DFT results

Cs3BO3 (P63/m) | r2SCAN+rVV10 | mean atomic volume 22.9 Å³ per atom
CuCsH₂ (I4/mcm, no. 140) | r2SCAN | mean atomic volume 21.5 Å³ per atom